Simulation summary

Cd₂PdRb₂Cl₈ in #12
functional: mBEEF
E_f: -1.5 eV/atom

Nb₃VC₂N₂ in #156
functional: r²SCAN+SOC
E_f: -0.8 eV/atom

WHf₂C₃ in #164
functional: LAK
remark: doubtful: it includes the strain energy of another functional's geometry
E_f: -0.7 eV/atom

Mn4Fe2AlPb in I4/mmm
functional: SevenNet-0 (machine-learned potential)
E_f: 0.2 eV/atom

GeVTe3 in R-3
functional: hybrid DFT (HSE06)
remark: doubtful: it includes the strain energy of another functional's geometry
E_f: -0.5 eV/atom

TiTa₂N₃ in #38
functional: LAK
remark: doubtful: it includes the strain energy of another functional's geometry
E_f: -1.3 eV/atom

Cd4HgSe5 in R3m
functional: hybrid DFT (HSE06)
E_f: -0.7 eV/atom

γ-H₄NI
functional: DFT (LDA)
E_f: -0.9 eV/atom
measured: H4NI (Fm-3m): formation enthalpy -201.4 kJ/mol (298 K)

IrRu₄Nb₃ in #139
functional: r²SCAN+SOC
E_f: -0.2 eV/atom

Pd₃Rh₂ in #139
functional: hybrid DFT (HSE06)
E_f: 0.1 eV/atom

PtAg₅ in #65
functional: DFT (PBEsol)
E_f: 0.0 eV/atom

SnIn₃AlO₈ in #8
functional: DFT (LDA)
remark: doubtful: it includes the strain energy of another functional's geometry
E_f: -2.2 eV/atom

VW₂Si₂ in #127
functional: DFT (r2SCAN)
E_f: -0.2 eV/atom

Pt₂LuSi₂ in #139
functional: OFR2
remark: doubtful: it includes the strain energy of another functional's geometry
E_f: -1.0 eV/atom

Ag₃Nb₄ in #191
functional: DFT (PBEsol)
E_f: 0.3 eV/atom

WNbSe₄ in #10
functional: r²SCAN+rVV10
E_f: -0.6 eV/atom

AuLi₂Cl in #225
functional: rSCAN
E_f: -0.9 eV/atom

Zn₂ScBaGe₂ in #164
functional: MACE-MPA-0 (machine-learned potential)
E_f: -0.5 eV/atom

HfAgCsF₆ in #149
functional: DFT (PBEsol)
E_f: -3.0 eV/atom

Cd₃Be₂Te₅ in #119
functional: PET-OMat-S (machine-learned potential)
E_f: -0.4 eV/atom

Zr₃S₄Te₂ in #164
functional: r²SCAN+rVV10
E_f: -1.6 eV/atom

Zn₄AgAu₂ in #166
functional: hybrid DFT (HSE06)
remark: doubtful: it includes the strain energy of another functional's geometry
E_f: -0.2 eV/atom

PbSnPt₂Mg₄Sr₂ in #38
functional: DFT (PBEsol)
E_f: -0.6 eV/atom

ZrSi₃CGe₃ in #25
functional: DFT (PBEsol)
E_f: 0.1 eV/atom

NiTa in #123
functional: optB88-vdW
E_f: -0.2 eV/atom

Ga₅P₄As in #44
functional: DFT (PBEsol)
E_f: -0.4 eV/atom

Mg₃Te₂S in #9
functional: DFT (LDA)
remark: doubtful: it includes the strain energy of another functional's geometry
E_f: -1.0 eV/atom

L21 AlNi₂V
functional: hybrid DFT (HSE06)
E_f: -0.4 eV/atom

Fe₂SrBaO₆ in #225
functional: DFT (r2SCAN)
E_f: -2.2 eV/atom

AlWO₄ in #12
functional: DFT (r2SCAN)
E_f: -2.7 eV/atom

SiO₂ in #122
functional: SCAN+rVV10
E_f: -3.1 eV/atom
measured: SiO2 (phase not stated): formation enthalpy -217.7 kcal/mol (298 K, crystalline)

ZnRbCsTe in #216
functional: DFT (PBEsol)
E_f: -0.5 eV/atom